Computed values

Q: What does r²SCAN give for CaPtAl (Pnma)?
A: The quadrupole coupling size (Al) is 3.73 MHz and the highest NQR line (Al) is 1.11 MHz.